Simulation summary

Ti4Nb3 [R-3m] / DFT (r2SCAN) / V/N 17.5 Å³ per atom
cubic Zr4N [Pm-3m, #221] / DFT (r2SCAN) / formation energy per atom -0.81 eV per atom
orthorhombic VNb3C2N2 [Pmm2, #25] / mBEEF / density of states N(E) averaged over approximately EF ± 0.2 eV 0.459 states/eV per atom
orthorhombic Mo4Ti3Ta [Pmmm, #47] / PET-OMat-S (machine-learned potential) / V/N 16.1 Å³ per atom
monoclinic molybdenum tribromide (MoBr3) [C2/m, #12], using the MoCl3 cell parameters / vdW-DF-cx / net spin moment 0.00 μB/atom
Zn2ScGa3O8 [R-3m] / HSE06+BSE / refractive index n at 589 nm with electron-hole interaction 2.011
rhombohedral Li2RbSbBr6 [R-3, #148], under biaxial strain of -1.6% in the (0001) plane / PET-MAD-S 1.6 (machine-learned potential) / frequency of the lowest Γ-point optical mode (negative values denote imaginary frequencies) 38.16 cm-1
MgZr2Au [P4mm] / DFT (PBEsol) / V/N 20.5 Å³ per atom
monoclinic AlIn2P2As [Cm, #8], under an applied pressure of 2 GPa / TASK / calculated min. direct gap 2.194 eV
tetragonal SnIn5Mg2Ni4 [P-42m, #111] / PET-OMat-S (machine-learned potential) / isotropic shear modulus μ (Hill approximation) 32.70 GPa / E_Hill 85.13 GPa / highest Gamma-point phonon wavenumber of the calculated cell 231.7 cm-1 / ΔH_mix relative to Ni4Mg3In5 (P-43m) and Ni4In5Sn3 (P-43m) -3.193 meV per atom / Poisson's ratio νH in the Hill approximation 0.302 / longitudinal sound speed in the polycrystalline material 4.113 km s⁻¹
monoclinic PtSnS2Te2 [P2/m, #10], uniaxial strain ε = -3.6% along [100] / optB88-vdW (remark: without LO-TO splitting) / ω_max(Γ) 285 cm-1
Al7PSb6 [I-4m2] / PET-OMAD-S (machine-learned potential) / frequency of the lowest Γ-point optical mode (negative values denote imaginary frequencies) 42.77 cm-1 / κl,avg (300 K) 20.62 W/(m·K) / κL perpendicular to c at 300 K 23.92 W/(m·K) / lattice thermal conductivity (κxx + κyy + κzz)/3 at 300 K with one isotope per element 20.91 W/(m·K)
orthorhombic VTaBa2N6 [Amm2, #38] / hybrid DFT (HSE06) (remark: doubtful: the cell and its end members may not have kept one structure) / ΔH_mix relative to BaVN3 (Cmcm) and BaTaN3 (Cmcm) 14.07 meV per atom
triclinic AlGaTeSSe [P1, #1] / MACE-MPA-0 (machine-learned potential) / V/N 27.1 Å³ per atom
CsRbK2Br4 [P2/m] / PET-OMat-S+D3(BJ) (machine-learned potential) / formation energy per atom -2.00 eV per atom
CuAl [Pm-3m] / HISS (remark: without LO-TO splitting) / ω_max(Γ) 250 cm-1